Computed values

With DFT-r2SCAN, we obtain for CdCN$_2$ [R$\bar{3}$m, #166] a lowest optical phonon at the zone centre (negative if imaginary) of 194.4 cm⁻¹, a mean electronic relative permittivity of 4.143, a long-wavelength refractive index (mean over directions) of 2.035 and a birefringence (extraordinary less ordinary index) of 0.648. With PET-MAD-S 1.6 (machine-learned potential), we obtain for MgSc$_3$Pt$_2$ [P4/mmm, #123] a lowest optical phonon at the zone centre (negative if imaginary) of 64.45 cm⁻¹. With DFT-r2SCAN, we obtain for ScNbO$_4$ [C2/c, #15] a lowest optical phonon at the zone centre (negative if imaginary) of 121.8 cm⁻¹, a mean electronic relative permittivity of 5.158 and a long-wavelength refractive index (mean over directions) of 2.271. With DFT-r2SCAN, we obtain for AlSbO$_4$ [Cmmm, #65] a lowest optical phonon at the zone centre (negative if imaginary) of 165.4 cm⁻¹, a mean lattice thermal conductivity at 300 K of 47.28 W/(m K) and a mean lattice thermal conductivity at 300 K with a single isotope of each element of 47.80 W/(m K).